Simulation summary

crystal  space group  system  functional  remark  result
AlN(0001) covered by 3/4 ML NH$_2$ + 1/4 ML NH$_3$ at Al atop sites  -  band of the Al-N stretch of NH3 bonded to Al (mixed with the motion of the slab's own bonds; wag of NH2 bonded to Al; 4 modes per cell), 1.0 nm² per periodic cell  rev-vdW-DF2  the slab has an unscreened polarization field  mean harmonic wavenumber weighted by IR intensity 570 cm⁻¹
Mn at the Σ11 (113)[1$\bar{1}$0] STGB of Rh (fcc)  -  substitutional (Rh replaced), solute loading 8.35 atoms per nm²  DFT-LDA  -  magnetic moment of the Mn solute 2.65 μ_B
bare bixbyite Y$_2$O$_3$(111) surface  -  reaction YCl3(NH3)* + 3 H* (on O) → Y vacancy holding 3 H + YCl3(NH3)(g) at a top Y atom (originally bonded to 5 O), 1.94 nm² slab cell  r2SCAN+rVV10  not checked against measurements; a state may be metastable  desorption energy of the volatile etch product 5.69 eV
Mo$_3$Si  Pm$\bar{3}$n  off-center O_Si  RPBE + defect scattering theory  not checked against measurements  specific residual resistivity (dilute limit) 16.9 μΩ cm per at.%